{"compound": "tetragonal intermetallic Al3Ta", "space_group": "I4/mmm, No. 139", "system": "anti-site disordering, DO22 structure, LRO = 0.75, vs. 1 when fully ordered and 0 for random site occupancy", "method": "GGA-PBEsol", "shortest distance from Ta to the nearest Ta [Å]": 2.69, "shortest distance from Ta to the nearest Al [Å]": 2.68, "shortest distance from Al to the nearest Al [Å]": 2.64}